IrO2 [P42/mnm], dissolved V, rich limits set by the pure elements or spontaneous vacancies, ignoring other compounds by r2SCAN (remark: this method missed its lab check) → equilibrium activation energy of diffusion by Ir vacancies, from its most stable site (Ir-rich) 8.21 eV, equilibrium activation energy of diffusion by Ir vacancies, from its most stable site (O-rich) 5.36 eV